DFT results

RuCo [#221] was studied in SevenNet-l3i5 (machine-learned potential), where its energy relative to the Pm structure equals -15.90 meV/atom.